Computed values

Task: estimate the DFT-LDA result for the neutral Au vacancy (V_Au) (site 1 of 3) in CaAu6Zn6 (No. 12) (26-atom cell).
Answer: density of states within about 0.4 eV of the Fermi level 0.304 states/eV per atom

Q: What does r2SCAN+D3(BJ)-ATM give for a neutral Zn-on-Ga antisite (Zn_Ga) in MgAg3ZnGa (No. 11) (36-atom cell)?
A: The density of states within about 0.4 eV of the Fermi level is 0.256 states/eV per atom.

Q: What does DFT (PBEsol) give for Fe10GaSn5 (No. 71)?
A: The density of states within about 0.4 eV of the Fermi level is 1.012 states/eV per atom, the spin polarisation near the Fermi level is -50.67 % and the largest spin moment on one atom is 2.577 μB.

Q: What does SG4 give for CaNi4Sn2 (No. 140)?
A: The density of states within about 0.4 eV of the Fermi level is 0.693 states/eV per atom.

Q: What does BEEF-vdW give for Ir2Ni8Zn (C2/m)?
A: The density of states within about 0.4 eV of the Fermi level is 1.532 states/eV per atom.

Q: What does HISS give for the neutral La vacancy (V_La) (site 1 of 3) in SrLa3Ti4O12 (No. 25) (40-atom cell)?
A: The density of states within about 0.4 eV of the Fermi level is 0.225 states/eV per atom.

Task: estimate the MS-B86bl result for Cr2Ir (Fd-3m).
Answer: density of states within about 0.4 eV of the Fermi level 0.731 states/eV per atom

Q: What does AM05 give for a neutral Ge-on-Al antisite (Ge_Al) in Co2Al2Ge (No. 164) (30-atom cell)?
A: The density of states within about 0.4 eV of the Fermi level is 0.573 states/eV per atom.

Q: What does HISS give for Li4AgCu (No. 38)?
A: The density of states within about 0.4 eV of the Fermi level is 0.286 states/eV per atom.

Q: What does N12 give for a neutral Mn vacancy in LaMnRuC2 (I-4m2) (25-atom cell)?
A: The density of states within about 0.4 eV of the Fermi level is 0.696 states/eV per atom, the spin polarisation near the Fermi level is -4.44 %, the net spin moment of the cell is 0.795 μB and the largest spin moment on one atom is 0.220 μB.

Q: What does r2SCAN+rVV10+SOC give for Ni3In7 (No. 229)?
A: The density of states within about 0.4 eV of the Fermi level is 0.275 states/eV per atom.

Task: estimate the r2SCAN meta-GGA result for Pd3Ge4 (No. 12).
Answer: density of states within about 0.4 eV of the Fermi level 0.351 states/eV per atom